Relaxed structures from a DFT study of Be on B's site next to Be on B's site in BN (P63/mmc); at the measured lattice

They can include metastable forms, forms that only their symmetry keeps from distorting, and reference structures, such as a clean host or a free molecule. Many lattices were held, and may come from another functional. Learned potentials proposed many of the starting structures, and made any amorphous part.

A supercell with the defect (82 B, 2 Be and 84 N atoms, charge +1, net moment 3 μB), relaxed in HSE06:
168
Lattice="-8.764 6.5056 -6.661 -8.764 6.5056 6.661 8.764 6.5056 -6.661" pbc="T T T"
N -1.259 13.843 -11.7
N 0.094 11.509 -11.614
Be -1.255 12.304 -11.648
N -2.624 11.619 -11.243
N -2.496 10.112 -8.687
B -3.768 9.381 -8.461
B -1.224 9.381 -8.46
B -2.497 11.584 -8.472
N -4.999 10.113 -8.376
N 0.007 10.113 -8.373
B -5.003 11.563 -8.356
B 0.011 11.563 -8.373
N -3.747 12.283 -8.373
N -1.246 12.283 -8.397
B -1.244 13.736 -8.356
B -6.259 9.389 -8.332
B 1.265 9.389 -8.331
B 3.765 9.39 -8.311
N 2.511 10.113 -8.317
N -6.25 12.282 -8.323
B -6.252 13.73 -8.31
B -3.748 13.736 -8.335
N -5 14.452 -8.313
N -2.497 14.453 -8.338
B -5.001 15.899 -8.312
N -6.253 16.62 -8.304
N -6.215 5.063 -5.011
N -3.734 5.07 -5.004
N -1.249 5.075 -5.006
N 1.236 5.08 -5.019
B -7.46 5.784 -5.013
B -4.976 5.794 -5.01
B -2.494 5.798 -5.005
B -0.011 5.805 -5.014
B 2.469 5.815 -5.012
N -7.504 7.235 -5.028
N -4.997 7.238 -5.014
N -2.499 7.243 -5.009
N -0.004 7.248 -5.014
N 2.491 7.255 -5.009
B -8.77 7.989 -5.029
B -6.255 7.959 -5.018
B -3.748 7.963 -5.01
B -1.253 7.969 -5.01
B 1.242 7.976 -5.012
B 3.74 7.99 -4.988
B 6.265 8.007 -4.989
N -8.749 9.436 -5.014
N -6.248 9.406 -5.013
N -3.746 9.407 -5.014
N -1.249 9.413 -5.013
N 1.248 9.419 -5.01
N 3.748 9.431 -5.005
B -10.01 10.146 -5.012
B -7.495 10.137 -5.011
B -4.998 10.125 -5.008
B -2.498 10.132 -5.005
B 0 10.138 -5.008
B 2.497 10.142 -5.009
N -10.008 11.593 -5.005
N -7.492 11.579 -5.003
N -4.991 11.569 -5.005
N -2.493 11.575 -5.008
N 0.004 11.582 -5.006
B -8.744 12.29 -4.992
B -6.236 12.289 -4.999
B -3.742 12.295 -5.002
B -1.246 12.302 -5.004
N -8.737 13.735 -4.956
N -6.227 13.73 -4.99
N -3.736 13.739 -5
N -1.243 13.746 -5.002
B -7.466 14.446 -4.961
B -4.98 14.46 -4.996
B -2.491 14.467 -5
N -7.446 15.878 -4.956
N -4.973 15.905 -4.999
B -6.214 16.624 -4.994
N 3.715 5.082 -4.949
N 4.986 7.273 -4.942
B -9.976 14.452 -4.861
B -8.679 16.596 -4.858
B 4.941 5.843 -4.844
N -9.924 15.881 -4.631
Be -11.257 16.625 -3.973
N -3.749 3.608 -1.651
N -1.245 3.607 -1.65
N 1.26 3.607 -1.658
B -6.252 5.053 -1.661
B 1.258 5.053 -1.654
N -7.507 5.776 -1.676
N -5.002 5.776 -1.65
B -7.506 7.224 -1.668
N -8.757 7.946 -1.67
B -11.261 9.395 -1.668
B -8.757 9.393 -1.664
N -12.513 10.116 -1.661
N -10.009 10.116 -1.667
N -7.504 10.114 -1.651
B -12.514 11.56 -1.664
B -10.008 11.559 -1.666
B -7.502 11.559 -1.651
N -13.766 12.283 -1.66
N -11.261 12.285 -1.675
N -8.756 12.283 -1.66
B -13.771 13.725 -1.674
B -11.261 13.724 -1.705
B -8.751 13.725 -1.672
N -15.018 14.451 -1.669
N -12.513 14.452 -1.721
N -10.008 14.452 -1.718
N -7.504 14.45 -1.663
B -2.497 2.884 -1.646
B 0.005 2.884 -1.649
B -3.749 5.053 -1.649
B -1.245 5.052 -1.647
N -2.497 5.776 -1.641
N 0.008 5.776 -1.646
B -5.002 7.221 -1.642
B -2.497 7.221 -1.627
B 0.008 7.221 -1.635
N -6.254 7.944 -1.647
N -3.749 7.944 -1.62
N -1.244 7.944 -1.617
N 1.26 7.944 -1.637
B -6.253 9.391 -1.642
B -3.749 9.389 -1.612
B -1.244 9.39 -1.607
B 1.26 9.391 -1.632
N -5 10.113 -1.618
N -2.497 10.112 -1.59
N 0.007 10.112 -1.615
B -15.019 11.559 -1.647
B -4.999 11.559 -1.624
B -2.497 11.56 -1.6
B 0.007 11.558 -1.616
N -6.252 12.282 -1.64
N -3.748 12.281 -1.61
N -1.245 12.281 -1.596
B -6.249 13.727 -1.647
B -3.747 13.728 -1.629
B -1.246 13.729 -1.618
N -2.497 14.45 -1.635
N -5 14.45 -1.642
N -2.514 2.944 1.657
B -3.762 3.649 1.656
N -6.263 5.08 1.654
N -3.757 5.095 1.655
B -7.513 5.798 1.657
B -5.014 5.794 1.662
B -2.497 5.803 1.666
N -7.511 7.246 1.661
N -5.013 7.242 1.687
N -2.494 7.256 1.729
B -8.765 7.967 1.659
B -6.272 7.967 1.684
N -11.254 9.406 1.66
N -8.767 9.411 1.655
N -6.282 9.416 1.688
B -12.496 10.131 1.66
B -10.014 10.135 1.657
B -7.533 10.141 1.657
B -3.767 7.938 1.776
B -5.058 10.146 1.781
N -3.839 9.374 2.036
N -7.506 5.776 5.022
B -7.509 7.221 5.014
N -8.757 7.944 5.017
